Within r²SCAN, solute Ni atoms in tetragonal dititanium nitride (P42/mnm) (rich limits set by the pure elements or spontaneous vacancies, ignoring other compounds) (remark: this method missed its lab check) is found to have an equilibrium activation energy of diffusion by Ti vacancies, from its most stable site (Ti-rich) of 6.51 eV and an equilibrium activation energy of diffusion by Ti vacancies, from its most stable site (N-rich) of 3.50 eV.
A Ga atom (bonded to 4 O; 3.11 Å from the defect) at interstitial H (charge -1; as H on metal; nearest metals Ga at 1.6 Å, Zn at 1.8 Å, Zn at 2.9 Å, Ga at 3.1 Å and Zn at 3.5 Å) in amorphous InGaZnO4 (a-InGaZnO4) was studied in LAK on r²SCAN geometries (remark: such values missed their lab check; a learned potential made the glass; usually not the lowest form at this charge; includes a lasting rearrangement of the glass), where its quadrupole coupling C_Q of ⁷¹Ga equals 27.0 MHz.
the elementary step HCOOH* → COOH* + H* over Mo(110) in the presence of 1.7 adsorbed PhEt molecules per nm² (1.75 nm² cell, PhEt: ethylbenzene) was studied in rev-vdW-DF2 (remark: this method missed its lab check on clean surfaces' barriers; the barrier may be too high, as the path starts above the reactants' lowest state; the search may have missed a lower arrangement of the layer; the clean surface's cell may differ in width), where its energy of the transition state less that on the clean surface, both relative to the gas equals 0.00 eV.
Within transition-state theory on rev-vdW-DF2//r²SCAN+rVV10, trimethylaluminium adsorbed on a full inhibitor layer of aniline (bound by aniline → C6H6N* + ½ H2; 1.9 per nm²) on pristine Ru(0001) (1.57 nm² cell, gas at 10 Pa) (remark: not checked against measurements; with estimated vibrations) is found to have a log10 of the equilibrium fractional coverage by the intact molecule, ignoring reactions (250 °C) of -1.2.
Within ωB97M-V/SMD//B3LYP-D4, the second intermediate in the aqueous cleavage of the Si-O bond of SiF3-OSO2OH (a cluster model of SiO2 in sulfuric acid) by water (3 further explicit waters, in pure water, associative path; at this point: adduct) is found to have a Si-O Wiberg bond order (bond to the leaving group) of 0.45, an intrinsic atomic orbital charge on the central Si of 2.04 e and an intrinsic atomic orbital charge on the leaving O of -0.94 e.
Within r²SCAN+rVV10//rev-vdW-DF2, the reaction CH2C(CH2)N* → CH2CN* + CH2* on Si-terminated CoSi2(111) (remark: not checked against measurements) is found to have a reaction energy (each species adsorbed separately) of 0.73 eV.
Interstitial platinum (Pt_i) in low quartz (silica) (in its lowest form at each charge) was studied in HSE06 (remark: the supercell may bias an open shell's anisotropy; not checked against measurements), where its transition level above the valence band top at a hydrostatic volume change of -1.5% (+2/+1) equals 1.932 eV, its transition level above the valence band top at a hydrostatic volume change of +1.5% (+2/+1) equals 1.883 eV, its transition level above the valence band top at -2% biaxial strain in the (001) plane (+2/+1) equals 1.934 eV, its transition level above the valence band top at -1% strain under uniaxial stress along [100] in the most favourable orientation (+2/+1) equals 1.917 eV and its transition level above the valence band top at +1% strain under uniaxial stress along [100] in the most favourable orientation (+2/+1) equals 1.915 eV.
O on N's site beside a vacancy of N in free-standing monolayer h-BN was studied in r²SCAN+rVV10 (remark: the conduction band edge is a weakly bound state; such values missed their lab check), where its transition level below conduction band (+2/+1) equals 5.72 eV, its transition level below conduction band (+1/0) equals 4.45 eV and its transition level below conduction band (0/-1) equals 1.42 eV.
Within HSE06, polar orthorhombic (Pca21) Hf0.5Zr0.5O2 with Y on 3.12% of the cation sites, Gd on 3.12% of the cation sites and compensating vacancies on 1.56% of the O sites (stress-free, one quasi-random Hf15Zr15YGdO63 cell) (remark: not checked against measurements) is found to have a Hill bulk modulus of 206 GPa and a Hill shear modulus of 104 GPa.
Within HSE06, fluorine at the sulfur position (F_S) in 2H-molybdenum disulfide (P63/mmc) (remark: this method missed its lab check) is found to have a highest stable charge of 1 e.
Vanadium at the aluminum position in cubic nickel monoaluminide (Pm-3m) was studied in r²SCAN + defect scattering theory (remark: not checked against measurements), where its residual resistivity in the dilute limit equals 10.6 μΩ cm per at.%.
Within rev-vdW-DF2, ZnCl_ads on copper (111) is found to have a shortest bond from adsorbate Zn to surface Cu of 2.48 Å and a Zn-Cl bond length within the adsorbate of 2.12 Å.
Within scalar-relativistic r²SCAN, an isolated H⁰–In⁰ atom pair (lowest electronic state found, spin-unrestricted) is found to have a net number of unpaired spins (0.05 Å apart) of 2, a net number of unpaired spins (0.07 Å apart) of 2, a net number of unpaired spins (0.1 Å apart) of 2, a net number of unpaired spins (0.125 Å apart) of 2, a net number of unpaired spins (0.15 Å apart) of 2 and a net number of unpaired spins (0.2 Å apart) of 2.
the reaction TaBr2* → TaBr* + Br* on Si-terminated TaSi2(10-12) was studied in rev-vdW-DF2 (remark: this method missed its lab check), where its activation barrier from the adsorbed reactant equals 0.25 eV.
Within r²SCAN, an O atom (bonded to 1 In and 2 Ga; 2.65 Å from the defect) at an O vacancy (charge +2; the missing O was bonded to 2 In and 1 Ga; nearest metals In at 2.4 Å, Ga at 2.6 Å, Ga at 2.8 Å, In at 3.0 Å and Ga at 3.2 Å) in amorphous In-Ga-Zn-O (In:Ga:Zn = 1:2:1) (remark: not checked against measurements; a learned potential made the glass; without the cell's charged background, about 0.2 eV higher per unit of positive charge; with the core hole its sign may differ) is found to have an initial-state O 1s binding-energy shift (relative to its element's mean in the defect-free film) of 0.00 eV and an initial-state O 1s binding-energy shift (relative to the same atom without the defect) of 0.38 eV.
Y,Ge-codoped polar orthorhombic (Pca2_1) HfO2 with Y on 12.5% and Ge on 6.25% of the cation sites and compensating vacancies on 3.12% of the O sites (stress-free, one quasi-random Hf26Y4Ge2O62 cell, uniform polarization reversal with the polar and spacer layers swapping roles) was studied in r²SCAN+rVV10, where its mean travel of the anions relative to the cations equals 0.456 Å and its effective charge of an anion over its travel equals -1.96 e.
2H-MoSe2 (P63/mmc) doped on the Se site to As/(As + Se) = 6.25% (2.0×10²¹ cm⁻³) (bulk layered crystal, periodic array of neutral dopants, at the undoped r2SCAN+rVV10 lattice, no spin-orbit coupling) was studied in LAK on r²SCAN+rVV10 geometries (remark: not checked against measurements; the sampled k-points may miss some valleys), where its Fermi level below the valence band edge (undoped host with as many holes in jellium) equals 0.471 eV.
Within DD-RSH-CAM, nitrogen at the oxygen position (N_O) in triclinic HZO (P-1) (an ordered alloy, on the 2i site with 1 Hf + 2 Zr + 1 O neighbours at a mean 2.20 Å) (remark: this method missed its lab check) is found to have a transition level above valence band (+4/+2) of 2.18 eV, a transition level below conduction band (+4/+2) of 4.33 eV, a transition level above valence band (+2/0) of 2.59 eV, a transition level below conduction band (+2/0) of 3.92 eV, a transition level above valence band (0/-1) of 2.85 eV and a transition level below conduction band (0/-1) of 3.66 eV.
One HF molecule in borophosphosilicate glass (BPSG) with 3 B and 2 P atoms per 14 Si atoms (Si28B6P4O75 cell) (at one cell's bottleneck, in a ring of 5 Si, 1 B, 1 P and 7 O atoms, centred 2.23 Å from the nearest atom of the undisturbed glass, closest contact H to O 1.66 Å) was studied in rev-vdW-DF2 on r²SCAN+rVV10 geometries (remark: not checked against measurements; the glass is a bond-switching model; for the intact gas, which may also react with the glass), where its barrier to permeation (highest point of the easiest path through the glass, relative to the free gas) equals -0.04 eV and its barrier to diffusion (highest point of the easiest path through the glass, relative to the lowest site) equals 0.57 eV.
Within HSE06, oxygen vacancy with 2 incorporated fluorine atoms near the interface of amorphous HfO2 on amorphous In2O3 (2.0 Å into the amorphous HfO2 from interface 1) (remark: one site in one model; the glass itself may hold the carrier; this method missed its lab check) is found to have a transition level above valence band of amorphous In2O3 (+1/0) of 0.88 eV.
Within rev-vdW-DF2, the reaction AlBr2I* → AlBrI* + Br* on Al-terminated Al3Ti(110) (remark: this method missed its lab check) is found to have an activation barrier from the adsorbed reactant of 0.09 eV and an energy of the transition state relative to the gas-phase reactant of -2.20 eV.
Si2Cl6 adsorbed on Si-terminated ZrSi2(021) (axes c < a < b) was studied in r²SCAN+rVV10//rev-vdW-DF2 (remark: the same calculation in rev-vdW-DF2 missed its lab check), where its adsorption energy (negative if bound) equals -0.54 eV and its formation energy (against HCl(g), SiH4(g) and H2(g)) equals -5.46 eV.
the gas-phase dissociative ionization e⁻ + NbF4(NHMe) → NbF4 + NHMe⁺ (rearranged) + 2 e⁻ was studied in ωB97M-V//ωB97X-D3(BJ) (remark: not checked against measurements), where its thermochemical threshold energy at 0 K equals 9.18 eV.
Within harmonic transition-state theory on RPBE//rev-vdW-DF2, the reaction Rh(Me-amd)* → Rh* + Me-amd* on Si-terminated MnP-type RhSi(011) (axes b < a < c) (Me-amd: N,N'-dimethylacetamidinate) is found to have a log10 of the forward rate constant in s⁻¹ (200 °C) of 3.7, a log10 of the forward rate constant in s⁻¹ (300 °C) of 5.2, a log10 of the forward rate constant in s⁻¹ (400 °C) of 6.3 and a log10 of the backward rate constant in s⁻¹ (300 °C, per site at unit coverages) of 6.7.